Computed values

| crystal | space group | theory | result |
|---|---|---|---|
| LaCuFeO4(O2) | P1, no. 1 | r²SCAN+U | La a-axis RMS displacement at 298 K 0.082 Å; La rms displacement from equilibrium along b, ⟨u_b²⟩^(1/2), at 298 K 0.102 Å; 298 K rms displacement ⟨u_c²⟩^(1/2) of lanthanum atoms 0.081 Å; Cu a-axis RMS displacement at 298 K 0.107 Å; Cu rms displacement from equilibrium along b, ⟨u_b²⟩^(1/2), at 298 K 0.097 Å; 298 K rms displacement ⟨u_c²⟩^(1/2) of copper atoms 0.091 Å |
| CdSnAsP | Cc | r²SCAN+rVV10 | As a-axis RMS displacement at 298 K 0.104 Å; As rms displacement from equilibrium along b, ⟨u_b²⟩^(1/2), at 298 K 0.103 Å; 298 K rms displacement ⟨u_c²⟩^(1/2) of arsenic atoms 0.111 Å; P a-axis RMS displacement at 298 K 0.103 Å; P rms displacement from equilibrium along b, ⟨u_b²⟩^(1/2), at 298 K 0.104 Å; 298 K rms displacement ⟨u_c²⟩^(1/2) of phosphorus atoms 0.099 Å |
| Zn2Sn2As3N | C2, no. 5 | r2SCAN meta-GGA | Zn a-axis RMS displacement at 298 K 0.107 Å; Zn rms displacement from equilibrium along b, ⟨u_b²⟩^(1/2), at 298 K 0.102 Å; 298 K rms displacement ⟨u_c²⟩^(1/2) of zinc atoms 0.105 Å; Sn a-axis RMS displacement at 298 K 0.084 Å; Sn rms displacement from equilibrium along b, ⟨u_b²⟩^(1/2), at 298 K 0.089 Å; 298 K rms displacement ⟨u_c²⟩^(1/2) of tin atoms 0.089 Å |
| AgCuIn2Te2Se2 | C2, no. 5 | r²SCAN+rVV10 | In a-axis RMS displacement at 298 K 0.129 Å; In rms displacement from equilibrium along b, ⟨u_b²⟩^(1/2), at 298 K 0.125 Å; 298 K rms displacement ⟨u_c²⟩^(1/2) of indium atoms 0.129 Å; Te a-axis RMS displacement at 298 K 0.126 Å; Te rms displacement from equilibrium along b, ⟨u_b²⟩^(1/2), at 298 K 0.125 Å; 298 K rms displacement ⟨u_c²⟩^(1/2) of tellurium atoms 0.127 Å |
| ZnSiAs2 | R3m, no. 160 | r2SCAN meta-GGA | 298 K rms displacement ⟨u_c²⟩^(1/2) of zinc atoms 0.118 Å; square root of the mean-square displacement (MSD) of Zn along an axis normal to c at 298 K 0.115 Å; 298 K rms displacement ⟨u_c²⟩^(1/2) of silicon atoms 0.094 Å; square root of the mean-square displacement (MSD) of Si along an axis normal to c at 298 K 0.092 Å; 298 K rms displacement ⟨u_c²⟩^(1/2) of arsenic atoms 0.092 Å; square root of the mean-square displacement (MSD) of As along an axis normal to c at 298 K 0.098 Å |
| LaRhSbO6 | P312, no. 149 | r2SCAN meta-GGA | 298 K rms displacement ⟨u_c²⟩^(1/2) of oxygen atoms 0.091 Å; square root of the mean-square displacement (MSD) of O along an axis normal to c at 298 K 0.086 Å |
| MgHg2Te3 | Cc, no. 9 | r²SCAN+rVV10 | Te a-axis RMS displacement at 298 K 0.150 Å; Te rms displacement from equilibrium along b, ⟨u_b²⟩^(1/2), at 298 K 0.148 Å; 298 K rms displacement ⟨u_c²⟩^(1/2) of tellurium atoms 0.150 Å |
| Ag2Ga2TeSe3 | C2, no. 5 | r²SCAN+rVV10 | Ag a-axis RMS displacement at 298 K 0.183 Å; Ag rms displacement from equilibrium along b, ⟨u_b²⟩^(1/2), at 298 K 0.195 Å; 298 K rms displacement ⟨u_c²⟩^(1/2) of silver atoms 0.176 Å; Ga a-axis RMS displacement at 298 K 0.116 Å; Ga rms displacement from equilibrium along b, ⟨u_b²⟩^(1/2), at 298 K 0.120 Å; 298 K rms displacement ⟨u_c²⟩^(1/2) of gallium atoms 0.120 Å |
| SnV4O12 | C2, no. 5 | r2SCAN meta-GGA | Sn a-axis RMS displacement at 298 K 0.079 Å; Sn rms displacement from equilibrium along b, ⟨u_b²⟩^(1/2), at 298 K 0.091 Å; 298 K rms displacement ⟨u_c²⟩^(1/2) of tin atoms 0.104 Å; V a-axis RMS displacement at 298 K 0.106 Å; V rms displacement from equilibrium along b, ⟨u_b²⟩^(1/2), at 298 K 0.118 Å; 298 K rms displacement ⟨u_c²⟩^(1/2) of vanadium atoms 0.089 Å |
| Ag2CdSiTe2Se2 | C2, no. 5 | r²SCAN+rVV10 | Si a-axis RMS displacement at 298 K 0.115 Å; Si rms displacement from equilibrium along b, ⟨u_b²⟩^(1/2), at 298 K 0.112 Å; 298 K rms displacement ⟨u_c²⟩^(1/2) of silicon atoms 0.114 Å; Te a-axis RMS displacement at 298 K 0.150 Å; Te rms displacement from equilibrium along b, ⟨u_b²⟩^(1/2), at 298 K 0.153 Å; 298 K rms displacement ⟨u_c²⟩^(1/2) of tellurium atoms 0.157 Å |
| Cu2MgSiSe2S2 | Fmm2, no. 42 | r2SCAN meta-GGA | S a-axis RMS displacement at 298 K 0.093 Å; S rms displacement from equilibrium along b, ⟨u_b²⟩^(1/2), at 298 K 0.098 Å; 298 K rms displacement ⟨u_c²⟩^(1/2) of sulfur atoms 0.097 Å |
| ZnBeSe2 | Cm | r2SCAN meta-GGA | Zn a-axis RMS displacement at 298 K 0.103 Å; Zn rms displacement from equilibrium along b, ⟨u_b²⟩^(1/2), at 298 K 0.103 Å; 298 K rms displacement ⟨u_c²⟩^(1/2) of zinc atoms 0.100 Å; Be a-axis RMS displacement at 298 K 0.097 Å; Be rms displacement from equilibrium along b, ⟨u_b²⟩^(1/2), at 298 K 0.101 Å; 298 K rms displacement ⟨u_c²⟩^(1/2) of beryllium atoms 0.099 Å |
| Ti3TaC4 | Cmmm, no. 65 | r2SCAN meta-GGA | Ti a-axis RMS displacement at 298 K 0.052 Å; Ti rms displacement from equilibrium along b, ⟨u_b²⟩^(1/2), at 298 K 0.051 Å; 298 K rms displacement ⟨u_c²⟩^(1/2) of titanium atoms 0.052 Å; Ta a-axis RMS displacement at 298 K 0.047 Å; Ta rms displacement from equilibrium along b, ⟨u_b²⟩^(1/2), at 298 K 0.048 Å; 298 K rms displacement ⟨u_c²⟩^(1/2) of tantalum atoms 0.046 Å |
| Ag2CdSiTe3Se | Cm, no. 8 | r²SCAN+rVV10 | Se a-axis RMS displacement at 298 K 0.119 Å; Se rms displacement from equilibrium along b, ⟨u_b²⟩^(1/2), at 298 K 0.157 Å; 298 K rms displacement ⟨u_c²⟩^(1/2) of selenium atoms 0.118 Å |
| BaMnPtO6 | P312, no. 149 | r2SCAN meta-GGA | 298 K rms displacement ⟨u_c²⟩^(1/2) of barium atoms 0.080 Å; square root of the mean-square displacement (MSD) of Ba along an axis normal to c at 298 K 0.105 Å; 298 K rms displacement ⟨u_c²⟩^(1/2) of manganese atoms 0.086 Å; square root of the mean-square displacement (MSD) of Mn along an axis normal to c at 298 K 0.071 Å; 298 K rms displacement ⟨u_c²⟩^(1/2) of platinum atoms 0.080 Å; square root of the mean-square displacement (MSD) of Pt along an axis normal to c at 298 K 0.066 Å |
| Hg2CdTe2Se | Cmc21 | r²SCAN+rVV10 | Te a-axis RMS displacement at 298 K 0.151 Å; Te rms displacement from equilibrium along b, ⟨u_b²⟩^(1/2), at 298 K 0.157 Å; 298 K rms displacement ⟨u_c²⟩^(1/2) of tellurium atoms 0.156 Å; Se a-axis RMS displacement at 298 K 0.154 Å; Se rms displacement from equilibrium along b, ⟨u_b²⟩^(1/2), at 298 K 0.141 Å; 298 K rms displacement ⟨u_c²⟩^(1/2) of selenium atoms 0.135 Å |